With r²SCAN on HSE06 geometries, we obtain for the complex formed by a phosphorus atom occupying a nitrogen lattice site and a phosphorus atom occupying a nitrogen lattice site (P(N)–P(N)) in GaN (charge +1, spin 1/2, about Cs symmetry, nucleus: Ga with 4 N at 1.93 to 1.95 Å, 5.04 Å from the atom with the most spin, mean of 2 alike) (remark: this charge is never the stable one) a CQ(⁶⁹Ga) of -5.37 MHz and a Voronoi spin population of the atom of 0.005 electrons. With DD-PBE0 on HSE06 geometries, we obtain for the complex formed by a gallium atom occupying an aluminum lattice site and a hydrogen interstitial (Ga(Al)–H(i)) in alpha-Al2O3 (charge 0, spin 1/2, about C3 symmetry, nucleus: Ga with 1 H at 1.86 Å and 6 O at 1.93 to 2.05 Å, part of the defect, 1.86 Å from the atom with the most spin) (remark: this charge is never the stable one) a CQ(⁶⁹Ga) of 1.16 MHz and a Voronoi spin population of the atom of 0.004 electrons. With PBEsol on HSE06 geometries, we obtain for the complex formed by a carbon atom occupying an oxygen lattice site and a magnesium atom occupying a gallium lattice site (C(O)–Mg(Ga)) in monoclinic Ga2O3 (charge +2, spin 1/2, on the O site with 3 Ga at a mean 1.91 Å and the Ga site with 6 O at a mean 2.00 Å, about C1 symmetry, nucleus: Ga with 3 O at 1.81 to 1.86 Å and 1 C at 2.01 Å, 2.01 Å from the atom with the most spin) a CQ(⁶⁹Ga) of -34.7 MHz and a Voronoi spin population of the atom of 0.023 electrons. Calculations on the complex formed by a gallium atom occupying an aluminum lattice site and an aluminum vacancy defect (Ga(Al)–Vac(Al)) in AlN (charge 0, spin 3/2, about Cs symmetry, nucleus: Ga with 4 N at 1.92 to 1.95 Å, part of the defect, 3.75 Å from the atom with the most spin) with HSE06 yield a CQ(⁶⁹Ga) of -7.86 MHz, a nuclear quadrupole coupling asymmetry η of 0.52, a Voronoi spin population of the atom of -0.002 electrons, a Ns↑ − Ns↓ in the atom's PAW sphere of -0.004 electrons, an atomic p spin population ρp (PAW sphere) of -0.007 electrons and an integrated d spin density inside the atomic PAW sphere of 0.009 electrons.